r²SCAN+SOC run on Ba4Ti3O10 [I4/mmm] finished: valence-band spin splitting = 0.00 meV, valence-band linear Rashba/Dresselhaus spin-splitting coefficient = 0.00 eV Å, conduction-electron spin splitting = 0.00 meV, conduction-band spin-splitting constant α = 0.00 eV Å
r²SCAN+SOC run on BaB2H6 [R3m] finished: valence-band spin splitting = 0.00 meV, conduction-electron spin splitting = 65 meV
r²SCAN+SOC run on KNa2CuBr4 [Cmcm] finished: valence-band spin splitting = 0.00 meV, valence-band linear Rashba/Dresselhaus spin-splitting coefficient = 0.00 eV Å, conduction-electron spin splitting = 0.00 meV, conduction-band spin-splitting constant α = 0.00 eV Å
r²SCAN+SOC run on CdZn4Se5 [R3m] finished: valence-band spin splitting = 0.00 meV, conduction-electron spin splitting = 0.00 meV
r²SCAN+SOC run on cristobalite-type BAsO4 [I-4] finished: valence-band spin splitting = 0.00 meV, conduction-electron spin splitting = 0.00 meV
r²SCAN+SOC run on NaAgF4 [I4/mcm] finished: valence-band spin splitting = 0.00 meV, valence-band linear Rashba/Dresselhaus spin-splitting coefficient = 0.00 eV Å, conduction-electron spin splitting = 0.00 meV, conduction-band spin-splitting constant α = 0.00 eV Å
r²SCAN+SOC run on Na2PbZnF8 [Cmmm] finished: valence-band spin splitting = 0.00 meV, valence-band linear Rashba/Dresselhaus spin-splitting coefficient = 0.00 eV Å, conduction-electron spin splitting = 0.00 meV, conduction-band spin-splitting constant α = 0.00 eV Å
r²SCAN+SOC run on In(SeO3)F [P21/m] finished: valence-band spin splitting = 0.00 meV, valence-band linear Rashba/Dresselhaus spin-splitting coefficient = 0.00 eV Å, conduction-electron spin splitting = 0.00 meV, conduction-band spin-splitting constant α = 0.00 eV Å
r²SCAN+SOC run on InPTe4 [P-42c] finished: valence-band spin splitting = 110 meV, valence-band linear Rashba/Dresselhaus spin-splitting coefficient = 0.49 eV Å, conduction-electron spin splitting = 0.00 meV, conduction-band spin-splitting constant α = 0.09 eV Å
r²SCAN+SOC run on SrAcAl3O7 [Cmm2] finished: valence-band spin splitting = 7 meV, valence-band linear Rashba/Dresselhaus spin-splitting coefficient = 0.06 eV Å, conduction-electron spin splitting = 0.00 meV
r²SCAN+SOC run on RbIF8 [P4/nmm] finished: valence-band spin splitting = 0.00 meV, valence-band linear Rashba/Dresselhaus spin-splitting coefficient = 0.00 eV Å, conduction-electron spin splitting = 0.00 meV, conduction-band spin-splitting constant α = 0.00 eV Å
r²SCAN+SOC run on Rb2LaBiTe4 [P2/m] finished: valence-band spin splitting = 0.00 meV, valence-band linear Rashba/Dresselhaus spin-splitting coefficient = 0.00 eV Å, conduction-electron spin splitting = 0.00 meV, conduction-band spin-splitting constant α = 0.00 eV Å